tetragonal GaHf₄Sn (P4/mcc, No. 124), 1 + 1 superlattice | rVV10 (remark: doubtful) | refractive index at 193 nm 1.919